HISS run on N_O close to the interface of the a-SiO2/a-InGaZnO4 heterostructure, model no. 2, z = 3.5 Å into amorphous InGaZnO4, with z = 0 at interface 1 (remark: one site in one model; a metastable level in HSE06; the same calculation in HSE06 missed its lab check) finished: trap energy E_T − E_V for the +1/0 transition, with respect to the a-InGaZnO4 valence band = 1.76 eV, trap energy E_T − E_V for the 0/-1 transition, with respect to the a-InGaZnO4 valence band = 1.59 eV
HISS run on V_O+NH near the interface of amorphous Al2O3 on amorphous InGaZnO4, z = 6.4 Å into amorphous InGaZnO4, with z = 0 at interface 1 (remark: one site in one model; a metastable level in HSE06; the passivant doesn't stay bonded at the defect; the same calculation in HSE06 missed its lab check) finished: trap energy E_T − E_V for the +2/+1 transition, with respect to the a-InGaZnO4 valence band = 2.39 eV